First-principles data

With r2SCAN+D4, we obtain for Mg2PN3 (Cmc21) (+2% biaxial strain in the (100) plane) a lowest optical phonon at the zone centre (negative if imaginary) of 230.7 cm⁻¹, a mean electronic relative permittivity of 3.994 and a long-wavelength refractive index (mean over directions) of 1.998.
Calculations on Cr2Ta2C3 (C2/m, No. 12) (+3% biaxial strain parallel to (010)) with DFT (PBEsol) yield a lowest optical phonon at the zone centre (negative if imaginary) of 120.2 cm⁻¹.
Calculations on Ag2B (Pnnm, No. 58) with PET-OMat-S (machine-learned potential) yield a lowest optical phonon at the zone centre (negative if imaginary) of 38.07 cm⁻¹.
Calculations on RbLuS2 (P63/mmc, No. 194) (with the lattice vectors of RbScS2) with SOGGA yield a lowest optical phonon at the zone centre (negative if imaginary) of 43.85 cm⁻¹.
Calculations on Ar (Pm-3n, No. 223) (under an applied pressure of 1.5 GPa) with r2SCAN+D3(BJ) (remark: doubtful: two programs disagree under rVV10) yield a lowest optical phonon at the zone centre (negative if imaginary) of 35.59 cm⁻¹.
Calculations on LiIn3 (I4/mmm, No. 139) with PET-OMAD-S (machine-learned potential) yield a lowest optical phonon at the zone centre (negative if imaginary) of 72.98 cm⁻¹.
With DFT (PBEsol), we obtain for Cr2MoRh9 (P-3m1, No. 164) a lowest optical phonon at the zone centre (negative if imaginary) of 116.1 cm⁻¹.
Calculations on ZrSiGe2O8 (Immm, No. 71) (under an applied pressure of 5 GPa) with r2SCAN meta-GGA yield a lowest optical phonon at the zone centre (negative if imaginary) of -159.8 cm⁻¹.
Calculations on LiLuRuH6 (F-43m, No. 216) with r2SCAN meta-GGA yield a lowest optical phonon at the zone centre (negative if imaginary) of 158.9 cm⁻¹, a mean electronic relative permittivity of 5.234, a long-wavelength refractive index (mean over directions) of 2.288 and a birefringence (extraordinary less ordinary index) of 0.000.
Calculations on LiSr2AgO4 (P4/mmm) (+3% uniaxial strain along [001]) with HSE06 hybrid DFT yield a lowest optical phonon at the zone centre (negative if imaginary) of 81.57 cm⁻¹.
With DFT (PBEsol), we obtain for ScAlCO (P63mc, No. 186) (-0.8% strain applied along the [1-100] axis) a lowest optical phonon at the zone centre (negative if imaginary) of 121.1 cm⁻¹, a mean lattice thermal conductivity at 300 K of 26.35 W/(m K), a lattice thermal conductivity across the c axis at 300 K of 28.32 W/(m K), a lattice thermal conductivity along the c axis at 300 K of 22.41 W/(m K) and a mean lattice thermal conductivity at 300 K with a single isotope of each element of 26.36 W/(m K).
Calculations on Hf4PtZn (Cmmm, No. 65) with DFT (PBEsol) yield a lowest optical phonon at the zone centre (negative if imaginary) of 53.04 cm⁻¹.
Calculations on MgIn2SiO6 (R-3, No. 148) with DFT (PBEsol) yield a lowest optical phonon at the zone centre (negative if imaginary) of 101.8 cm⁻¹, a mean electronic relative permittivity of 4.406, a long-wavelength refractive index (mean over directions) of 2.099 and a birefringence (extraordinary less ordinary index) of -0.060.
With r2SCAN meta-GGA, we obtain for TaP (I41md, No. 109) (-2.4% strain applied along the [110] axis) a lowest optical phonon at the zone centre (negative if imaginary) of 141.9 cm⁻¹.
Calculations on LaSc2Cu (P4mm, No. 99) (with the lattice vectors of LaY2Cu) with HSE06 hybrid DFT yield a lowest optical phonon at the zone centre (negative if imaginary) of 58.08 cm⁻¹.
With DFT (PBEsol), we obtain for MgBeSn2P4 (I-4, No. 82) a lowest optical phonon at the zone centre (negative if imaginary) of 86.44 cm⁻¹.
Calculations on SrSnO3 (Imma, No. 74) (+2.25% shear deformation between [010] and [100]) with r2SCAN+D3(BJ) yield a lowest optical phonon at the zone centre (negative if imaginary) of 59.35 cm⁻¹, a mean electronic relative permittivity of 3.948 and a long-wavelength refractive index (mean over directions) of 1.987.
Calculations on Ag2CdThTe4 (P2/m, No. 10) with r2SCAN meta-GGA yield a lowest optical phonon at the zone centre (negative if imaginary) of -35.04 cm⁻¹.
Calculations on Li3ScAs2 (P-3m1) with DFT (PBEsol) yield a lowest optical phonon at the zone centre (negative if imaginary) of 133.6 cm⁻¹.
With optB86b-vdW, we obtain for HgI (Cmme, No. 67) a lowest optical phonon at the zone centre (negative if imaginary) of -63.15 cm⁻¹.
With DFT-LDA, we obtain for Sn3S4Se2 (C2/m, No. 12) a lowest optical phonon at the zone centre (negative if imaginary) of 47.32 cm⁻¹.
With r2SCAN meta-GGA, we obtain for La5NaS8 (I-4, No. 82) a lowest optical phonon at the zone centre (negative if imaginary) of 77.11 cm⁻¹, a mean electronic relative permittivity of 6.801, a long-wavelength refractive index (mean over directions) of 2.608 and a birefringence (extraordinary less ordinary index) of 0.023.
Calculations on Ca4S3Se (P4/mmm) (at 0.5 GPa) with DFT (PBEsol) yield a lowest optical phonon at the zone centre (negative if imaginary) of 73.31 cm⁻¹, a mean electronic relative permittivity of 5.391, a long-wavelength refractive index (mean over directions) of 2.322 and a birefringence (extraordinary less ordinary index) of -0.004.
Calculations on NaSrAlH6 (F-43m, No. 216) (+1.5% shear deformation between [001] and [110]) with r2SCAN+D4 yield a lowest optical phonon at the zone centre (negative if imaginary) of 83.95 cm⁻¹, a mean electronic relative permittivity of 3.590 and a long-wavelength refractive index (mean over directions) of 1.895.